DFT results

compound & case & functional & remark & result \\
\hline
the reactant complex of the gas-phase oxidative addition MoCp(CO)(NO) + Si2H6 → Mo(SiH3)2Cp(CO)(NO) & singlet & ωB97X-D3(BJ) & - & Mo-H distance (additional bond between the two reactants) 1.73 Å; Mo-H Mayer bond order (additional bond between the two reactants) 0.59; total Hirshfeld charge on the first reactant's atoms 0.18 e \\
transition state of the gas-phase reaction MoH2Cp2 + Si(OH)2(OSiH3)2 → MoH(OSi(OH)(OSiH3)2)Cp2 + H2 & singlet path; second reactant: a molecular model of a geminal silanol; surface modeled: silica & ωB97X-D3(BJ) & - & Mo-H distance (breaking bond) 2.34 Å; Mo-H Mayer bond order (breaking bond) 0.23; H-O distance (breaking bond) 1.79 Å; H-O Mayer bond order (breaking bond) 0.00; Mo-O distance (forming bond) 2.74 Å; Mo-O Mayer bond order (forming bond) 0.17 \\
gaseous MoHCl2⁻ & quintet, anion of: dichlorohydridomolybdenum & ωB97X-D3(BJ) & - & Mo-H distance 1.725 Å; Mo-Cl distance (center to ligand) 2.415 Å; Cl-Mo-Cl angle 154 degrees; Cl-Mo-H angle 103 degrees \\
gas-phase reaction MoH2Cp2 + Si(OH)(OSiH3)3 → MoHCp2(OH) + SiH(OSiH3)3 & second reactant: a molecular model of a lone silanol; surface modeled: silica & ωB97X-D3(BJ) & - & Mo-H distance (reacting bond in the first reactant) 1.67 Å; Mo-H Mayer bond order (reacting bond in the first reactant) 0.84; Hirshfeld charge on the Mo in the first reactant 0.35 e; Si-O distance (reacting bond in the second reactant) 1.63 Å; Si-O Mayer bond order (reacting bond in the second reactant) 1.34; Hirshfeld charge on the Si at the reaction site in the second reactant 0.61 e \\
reactant complex of the gas-phase reaction MoH2Cp2 + Si(OH)(OSiH3)3 → MoH(OSi(OSiH3)3)Cp2 + H2 & singlet; second reactant: a molecular model of a lone silanol; surface modeled: silica & ωB97X-D3(BJ) & - & Mo-H distance (bond that the reaction breaks) 1.67 Å; Mo-H Mayer bond order (bond that the reaction breaks) 0.81; H-O distance (bond that the reaction breaks) 0.98 Å; H-O Mayer bond order (bond that the reaction breaks) 0.86; Mo-O distance (bond that the reaction forms) 3.61 Å; Mo-O Mayer bond order (bond that the reaction forms) 0.00 \\
gas-phase protolysis MoH2Cp2 + HCOOH → MoH(HCOO)Cp2 + H2 & - & ωB97X-D3(BJ) & - & Mo-H distance (reacting bond in the first reactant) 1.67 Å; Mo-H Mayer bond order (reacting bond in the first reactant) 0.84; Hirshfeld charge on the Mo in the first reactant 0.35 e; H-O distance (reacting bond in the second reactant) 0.97 Å; H-O Mayer bond order (reacting bond in the second reactant) 0.95 \\
the gas-phase reaction MoH2Cp2 + C6H5OH → MoH(OC6H5)Cp2 + H2 & second reactant: a molecular model of a phenolic hydroxyl; surface modeled: an oxidised carbon mask, or a resist & ωB97X-D3(BJ) & - & Mo-H distance (reacting bond in the first reactant) 1.67 Å; Mo-H Mayer bond order (reacting bond in the first reactant) 0.84; Hirshfeld charge on the Mo in the first reactant 0.35 e; H-O distance (reacting bond in the second reactant) 0.96 Å; H-O Mayer bond order (reacting bond in the second reactant) 0.96 \\
gas-phase ligand exchange MoH2Cp2 + SiH2I2 → MoHCp2I + SiH3I & - & ωB97X-D3(BJ) & - & Mo-H distance (reacting bond in the first reactant) 1.67 Å; Mo-H Mayer bond order (reacting bond in the first reactant) 0.84; Hirshfeld charge on the Mo in the first reactant 0.35 e; Si-I distance (reacting bond in the second reactant) 2.41 Å; Si-I Mayer bond order (reacting bond in the second reactant) 1.18; Hirshfeld charge on the Si in the second reactant 0.24 e \\
reactant complex of the gas-phase ligand exchange MoH2Cp2 + Al(CH3)2Cl → MoHCp2Cl + AlH(CH3)2 & singlet state & ωB97X-D3(BJ) & - & Mo-H distance (bond that the reaction breaks) 1.69 Å; Mo-H Mayer bond order (bond that the reaction breaks) 0.70; Al-Cl distance (bond that the reaction breaks) 2.21 Å; Al-Cl Mayer bond order (bond that the reaction breaks) 0.93; Mo-Cl distance (bond that the reaction forms) 3.95 Å; Mo-Cl Mayer bond order (bond that the reaction forms) 0.03 \\
gas-phase reaction MoH2Cp2 + SiF(OSiH3)3 → MoHCp2F + SiH(OSiH3)3 & second reactant: a molecular model of a fluoride; surface modeled: silica & ωB97X-D3(BJ) & - & Mo-H distance (reacting bond in the first reactant) 1.67 Å; Mo-H Mayer bond order (reacting bond in the first reactant) 0.84; Hirshfeld charge on the Mo in the first reactant 0.35 e; Si-F distance (reacting bond in the second reactant) 1.58 Å; Si-F Mayer bond order (reacting bond in the second reactant) 1.22; Hirshfeld charge on the Si at the reaction site in the second reactant 0.63 e \\
gaseous MoH2Cl4 & name: tetrachlorodihydridomolybdenum & ωB97X-D3(BJ) & the neutral has a lower form & Mo-H distance (center to ligand) 1.621 Å; shortest Mo-Cl distance (center to ligand) 2.236 Å; longest Mo-Cl distance (center to ligand) 2.282 Å; smallest Cl-Mo-Cl angle 94 degrees; largest Cl-Mo-Cl angle 157 degrees; smallest Cl-Mo-H angle 80 degrees \\
gaseous MoHCl2 & name: dichlorohydridomolybdenum & ωB97X-D3(BJ) & - & Mo-H distance 1.691 Å; Mo-Cl distance (center to ligand) 2.243 Å; Cl-Mo-Cl angle 126 degrees; smallest Cl-Mo-H angle 111 degrees; largest Cl-Mo-H angle 112 degrees \\
the gas-phase ligand exchange MoF6 + SiH2Cl2 → MoHF5 + SiHCl2F & - & ωB97X-D3(BJ) & - & Mo-H distance (new bond in the first product) 1.65 Å; Mo-H Mayer bond order (new bond in the first product) 0.92; Hirshfeld charge on the Mo in the first product 1.06 e; Si-F distance (new bond in the second product) 1.59 Å; Si-F Mayer bond order (new bond in the second product) 1.15; Hirshfeld charge on the Si in the second product 0.43 e \\
transition state of the gas-phase ligand exchange MoH2Cp2 + Zn(C2H5)2 → MoH(C2H5)Cp2 + ZnH(C2H5) & along the singlet reaction coordinate & ωB97X-D3(BJ) & - & Mo-H distance (breaking bond) 1.73 Å; Mo-H Mayer bond order (breaking bond) 0.72; Zn-C distance (breaking bond) 2.05 Å; Zn-C Mayer bond order (breaking bond) 0.79; Mo-C distance (forming bond) 2.93 Å; Mo-C Mayer bond order (forming bond) 0.19 \\
product complex of the gas-phase protolysis MoH2Cp2 + N2H4 → MoH(NH2NH)Cp2 + H2 & singlet state & ωB97X-D3(BJ) & - & Mo-H distance (bond that the reaction breaks) 4.40 Å; Mo-H Mayer bond order (bond that the reaction breaks) 0.00; H-N distance (bond that the reaction breaks) 2.30 Å; H-N Mayer bond order (bond that the reaction breaks) 0.03; Mo-N distance (bond that the reaction forms) 2.18 Å; Mo-N Mayer bond order (bond that the reaction forms) 0.75 \\
gaseous MoH(CO)3⁻ & singlet, anion of: tricarbonylhydridomolybdenum & ωB97X-D3(BJ) & - & Mo-H distance 1.913 Å; Mo-C distance (center to ligand) 1.905 Å; C-Mo-C angle 83 degrees; C-Mo-H angle 130 degrees \\
transition state of the gas-phase ligand exchange MoH2Cp2 + AlCl3 → MoHCp2Cl + AlHCl2 & along the singlet reaction coordinate & ωB97X-D3(BJ) & - & Mo-H distance (breaking bond) 2.47 Å; Mo-H Mayer bond order (breaking bond) 0.20; Al-Cl distance (breaking bond) 2.18 Å; Al-Cl Mayer bond order (breaking bond) 0.85; Mo-Cl distance (forming bond) 3.04 Å; Mo-Cl Mayer bond order (forming bond) 0.31 \\